DFT results

HCOOH* dissociation to COOH* + H* on Cl/Mo(321) with 7.2 Cl atoms/nm², 1.11 nm² surface supercell | harmonic transition-state theory on r2SCAN+rVV10//rev-vdW-DF2 (remark: the same calculation in rev-vdW-DF2 missed its lab check on clean surfaces' barriers; the barrier may be too high, as the path starts above the reactants' lowest state) | log10 of the backward rate constant in s⁻¹ (300 °C, per site at unit coverages) 1.5
HCOOH* → HCO* + OH* elementary step on ruthenium (0001) with 1.3 1,3-cyclohexadiene molecules per square nanometre, 1.59 nm² cell, chd: 1,3-cyclohexadiene | harmonic transition-state theory on RPBE//rev-vdW-DF2 (remark: an adsorbed state may be short-lived; the search may have missed a lower arrangement of the layer) | log10 of the backward rate constant in s⁻¹ (300 °C, per site at unit coverages) 5.6
loss of SiH₃ from adsorbed Si₃H₈, giving SiH₃SiH₂* and SiH₃*, on Si-terminated CoSi₂(111) already carrying 3.6 CO per nm², 1.12 nm² surface supercell | harmonic transition-state theory on RPBE//rev-vdW-DF2 (remark: an adsorbed state may be short-lived) | log10 of the backward rate constant in s⁻¹ (300 °C, per site at unit coverages) -2.8
surface reaction Si₂H₆* → SiH₃SiH₂* + H* over CoSi(100) (Co/Si termination) at an acac coverage of 2.6 per nm², 1.56 nm² cell, acac: acetylacetonate | harmonic transition-state theory on rev-vdW-DF2 (remark: this method missed its lab check on clean surfaces' barriers) | log10 of the backward rate constant in s⁻¹ (300 °C, per site at unit coverages) 7.5 | log10 of the reaction probability per collision from the gas (300 °C, if the layer doesn't block it) -1.8
reaction Ni(tmeda)Cl2* + Al(CH3)2* → Ni(tmeda)Cl* + Al(CH3)2Cl* on Ni(111), tmeda: tetramethylethylenediamine | harmonic transition-state theory on RPBE//rev-vdW-DF2 (remark: a bond is so stretched that an adsorbate may be little more than its pieces; a pose with a barely broken bond is lower; the path may rise further; only an estimate, as no saddle converged) | log10 of the backward rate constant in s⁻¹ (300 °C, per site at unit coverages) 6.4
HCOOH* → HCO* + OH* step on acac-precovered Ir(211) (1.6 acac nm⁻²), 1.82 nm² cell, acac: acetylacetonate | harmonic transition-state theory on optB88-vdW//rev-vdW-DF2 (remark: the same calculation in rev-vdW-DF2 missed its lab check on clean surfaces' barriers; the layer has a lower arrangement that the search missed; counts from the reactant's rearranged layer; the top may be too high, as its layer is in a higher form than the reactant's; the search may have missed a lower arrangement of the layer) | log10 of the backward rate constant in s⁻¹ (300 °C, per site at unit coverages) -1.2
adsorbed CH₂C(CH)NH₂ → adsorbed CH₂C(CH)NH + adsorbed H on θ-CuAl₂(101) with Al/Cu termination | harmonic transition-state theory on r2SCAN+rVV10//rev-vdW-DF2 (remark: the same calculation in rev-vdW-DF2 missed its lab check on barriers; a pose that displaces a surface atom is lower) | log10 of the backward rate constant in s⁻¹ (300 °C, per site at unit coverages) 1.2
SiH₂Cl₂* → SiH₂Cl* + Cl* on Si-terminated NiSi₂(111) with 8.7 Cl nm⁻² preadsorbed, 1.15 nm² surface supercell | harmonic transition-state theory on optB88-vdW//rev-vdW-DF2 (remark: the same calculation in rev-vdW-DF2 missed its lab check on clean surfaces' barriers; the surface itself rearranges; the layer rearranges into a higher form than its reference, and a lower one may exist; the barrier may be too high, as the path starts above the reactants' lowest state) | log10 of the backward rate constant in s⁻¹ (300 °C, per site at unit coverages) 0.4